Simulation summary

Mg2CdO3 (space group Cc), (010) surface, 5.0 Å film by r2SCAN+D3(BJ)-ATM => surface energy 1.41 J/m^2
CaPd₄Ge₂ (space group P4₂/mnm) by PET-OMat-S (machine-learned potential) (remark: without LO-TO splitting) => highest optical phonon frequency at Γ 219 cm-1
ordered Sr₀.₇₅Ca₀.₂₅S (space group P4/mmm), (110) slab, thickness t = 11.8 Å by hybrid DFT (HSE06) => surface energy 0.40 J/m^2
FeSeS (space group P2₁/c), antimony incorporated on the sulfur sublattice (Sb(S)), substituted fraction x = 1/8 by WC (remark: doubtful: it includes the strain energy of another functional's geometry) => energy of substitution 1.89 eV
Co2Ni2InSnSb2 (space group Pmm2) by SevenNet-0 (machine-learned potential) => bulk modulus K 119 GPa
ZrPt₂S₂Se₄ (space group Cm), ultrathin sheet, N = 2 layers by DFT (LDA) => theoretical E_g^dir 0.983 eV
W₇Mo₅ (space group Cmmm), neutral tungsten vacancy (V(W)) (site 1 of 3), 24-atom supercell by DFT-PBEsol => DOS near E_F (about ±0.4 eV) 0.599 states/eV per atom
YZrCu₄Si₄ (space group P4/mmm), iron incorporated on the copper sublattice (Fe(Cu)), 25% Fe substitution by hybrid DFT (HSE06) => DOS near E_F (about ±0.4 eV) 0.238 states/eV per atom, degree of spin polarisation around E_F -20.82 %, net spin magnetisation per cell 2.332 μB, maximum local spin moment 2.619 μB
NbW2S4Te2 (space group Cm) by hybrid DFT (HSE06) => DOS near E_F (about ±0.2 eV) 0.263 states/eV per atom
ordered Cd₀.₂Zn₀.₈S (space group Imm2), (010) slab, thickness t = 9.6 Å by DFT (r2SCAN) => valence band maximum below the vacuum level 6.20 eV
CaSc₄Se₅ (space group C2/m), hafnium incorporated on the scandium sublattice (Hf(Sc)) (site 1 of 2), substituted fraction x = 1/12 by DFT (r2SCAN) => DOS near E_F (about ±0.4 eV) 0.466 states/eV per atom
RhNi₃Se₈ (space group P-3m1), neutral native nickel interstitial (Niᵢ), 36-atom supercell by SG4 => DOS near E_F (about ±0.4 eV) 0.476 states/eV per atom